Simulation summary

The (010) face of monoclinic Ga2 S2 Te1 (space group #9) (10.4 Å film) was studied in DFT (LDA) (remark: doubtful: it includes the strain energy of another functional's geometry), where its γ_surf equals 0.65 J/m2.

Within vdW-DF2, the (110) surface of Ba3Mg2Zn (space group P4/mmm) (11.6 Å film) (remark: doubtful: it includes the strain energy of another functional's geometry) is found to have a γ_surf of 0.38 J/m2.

A neutral Ba-on-Al antisite (5-fold site) in BaAuAl6 (space group P4/mmm) (32-atom cell) was studied in DFT-r2SCAN, where its average outward displacement of the defect's nearest neighbors equals 0.713 Å and its maximum host-atom displacement equals 0.930 Å.

A neutral oxygen-site vacancy (next to 3 Ga and 1 Mg) in monoclinic Ga4 Mg1 O8 Zn1 (space group #12) (28-atom cell) was studied in DFT-HSE06, where its calculated max. energy gap near EF equals 2.069 eV and its calculated HOMO-LUMO gap equals 2.069 eV. When undoped Zn0.5Mg0.5Ga2O4 (alloy, spinel, Fd-3m) is measured, the optical gap is 4.75 eV (single crystal, 298 K, direct, from α² extrapolation, optical absorption).

Within DFT-r2SCAN, monoclinic Cu4 W1 (space group #6) is found to have a lattice parameter along the a axis of 6.258 Å, a length of lattice vector b of 3.948 Å and a cell length c of 8.392 Å.

Within r2SCAN+D3(BJ)-ATM, La2AsSb (space group P4/mmm) is found to have a formation energy per atom of -1.64 eV/atom.

tetragonal In3 Ni1 Sc4 (space group #123) was studied in r2SCAN+rVV10, where its density of states N(E) averaged over approximately EF ± 0.4 eV equals 0.530 states/eV per atom, its spin polarisation near the Fermi level equals 21.46 % and its largest single-site spin moment (m_max) equals 0.431 μ_B.

Within DFT-r2SCAN, ZrNi6Si4 (space group P-6m2) is found to have a lattice parameter along the a axis of 6.521 Å and a cell length c of 3.593 Å.

CuInCr4S8 (space group F-43m) was studied in DFT (LDA), where its calculated HOMO-LUMO gap equals 0.000 eV.

A neutral oxygen interstitial in cubic Al1 Mo1 O6 Sr2 (space group #225) (40-atom cell) was studied in DFT (LDA), where its density of states N(E) averaged over approximately EF ± 0.4 eV equals 0.304 states/eV per atom, its spin polarisation near the Fermi level equals 14.59 %, its M_tot per cell equals 0.994 μ_B and its largest single-site spin moment (m_max) equals 0.279 μ_B.

tetragonal Fe2 Pt9 Sc1 (space group #123) was studied in MS1 (remark: not the ground state), where its density of states N(E) averaged over approximately EF ± 0.4 eV equals 0.751 states/eV per atom, its spin polarisation near the Fermi level equals -8.13 % and its largest single-site spin moment (m_max) equals 3.579 μ_B.

The (11-20) face of trigonal Cu1 In2 Ni2 (space group #156) (6.3 Å film) was studied in DFT-PBEsol, where its density of states N(E) averaged over approximately EF ± 0.2 eV equals 0.619 states/eV per atom.

Within MEAM (force field), tetragonal Co1 Ni4 (space group #87) is found to have a second-order elastic constant C44 of 127.2 GPa, a Poisson's ratio (Voigt–Reuss–Hill average) of 0.294, an isotropic aggregate VP of 5.977 km/s, a polycrystalline transverse sound velocity of 3.227 km/s and a ΘD (elastic) of 482.5 K.

A magnesium-for-tin substitution in hexagonal Ge1 Mn3 Sn2 (space group #191) (1 in 12) was studied in DFT-PBEsol, where its density of states N(E) averaged over approximately EF ± 0.4 eV equals 0.803 states/eV per atom, its spin polarisation near the Fermi level equals 2.42 % and its largest single-site spin moment (m_max) equals 2.342 μ_B.

The (11-20) face of rhombohedral Ag1 Ga1 Zn2 (space group #160) (8.7 Å film) was studied in TM (remark: doubtful: it includes the strain energy of another functional's geometry), where its γ_surf equals 1.10 J/m2.

Within HSE06+D3(BJ), a two-dimensional crystal of monoclinic Rh1 S3 Sb1 (space group #11) (2 layers) is found to have a VBM depth below vacuum of 5.42 eV.

Sr2CdO3 (space group Imm2) was studied in DFT-HSE06, where its calculated max. energy gap near EF equals 2.905 eV and its calculated HOMO-LUMO gap equals 2.905 eV.

The (100) face of monoclinic Al2 Ga1 In3 N6 (space group #5) (14.9 Å film) was studied in PET-OMat-S+D3(BJ) (machine-learned potential), where its γ_surf equals 2.05 J/m2.

The (110) surface of CrTaC2 (space group P4/mmm) (6.5 Å film) was studied in PBEsol+DMFT, where its long-time d-shell moment in the paramagnet (maximum over sites) equals 1.339 μ_B, its highest instantaneous on-site magnetic moment of the d electrons equals 2.270 μ_B and its quasiparticle mass renormalization equals 1.797.

Within DFT-PBEsol, the (11-20) face of rhombohedral Ge2 Se1 Te1 (space group #160) (4.1 Å film) is found to have a VBM depth below vacuum of 4.60 eV.

The (001) surface of TlCl (space group Fm-3m) (9.5 Å film) was studied in DFT-HSE06, where its EA equals 2.38 eV.

orthorhombic Ag2 Sb1 Se1 Te2 (space group #36) was studied in DFT-PBEsol, where its incompressibility equals 16 GPa.

A neutral copper-site vacancy (13-fold site) in tetragonal Cu3 Hf5 (space group #123) (32-atom cell, Hf-rich) was studied in PET-OMat-S (machine-learned potential), where its ΔEf equals 0.96 eV.

Within DFT-HSE06, a nitrogen-for-oxygen substitution (site 2 of 4) in monoclinic Ba2CoSi2O7 (1 in 28) is found to have a lattice parameter along the a axis of 8.437 Å, a length of lattice vector b of 10.77 Å, a cell length c of 8.493 Å, a mean nearest-neighbor distance dNN of the dopant site of 1.707 Å and a volumetric strain based on volume per atom of -0.059 %.

tetragonal Ga1 Ru2 V1 (space group #131) was studied in DFT-r2SCAN, where its lattice parameter along the a axis equals 5.996 Å, its cell length c equals 5.964 Å, its volumetric mass density equals 9.998 g/cm^3, its mean distance to the closest neighbouring atom equals 2.579 Å and its Ga–neighbour distance averaged over the 8 closest atoms equals 2.605 Å.

The (001) face of tetragonal N3 Y1 Zr2 (space group #139) (7.0 Å film) was studied in DFT-HSE06, where its calculated bandgap equals 0.00 eV.

In3Ga2Al3N8 (space group Cmm2) was studied in DFT-HSE06, where its calculated max. energy gap near EF equals 2.264 eV and its calculated HOMO-LUMO gap equals 2.264 eV.

Within DFT-PBEsol, tetragonal C1 Cr1 N2 Ti2 (space group #107) (remark: not the ground state) is found to have a density of states N(E) averaged over approximately EF ± 0.4 eV of 0.399 states/eV per atom, a spin polarisation near the Fermi level of 15.44 % and a largest single-site spin moment (m_max) of 2.001 μ_B.

Within r2SCAN+rVV10, the (010) face of orthorhombic Ag2 F8 Ga1 Ni1 (space group #65) (7.4 Å film) is found to have a calculated bandgap of 0.00 eV.

A neutral carbon interstitial in monoclinic Ge1 Y1 (space group #15) (32-atom cell, Ge-rich) was studied in r2SCAN+SOC (remark: doubtful: it includes the strain energy of another functional's geometry), where its ΔEf equals 1.84 eV.

Within vdW-DF-cx, the (110) face of monoclinic As2 K1 (space group #12) (13.7 Å film) (remark: doubtful: it includes the strain energy of another functional's geometry) is found to have a γ_surf of 0.59 J/m2.

A film with its surfaces parallel to the (10-10) planes of Co1 Pt1 (about 9 Å thick, with Pd for the outermost Pt) was studied in HSE03, where its density of states N(E) averaged over approximately EF ± 0.2 eV equals 0.415 states/eV per atom, its spin polarisation near the Fermi level equals -32.45 % and its largest single-site spin moment (m_max) equals 2.252 μ_B.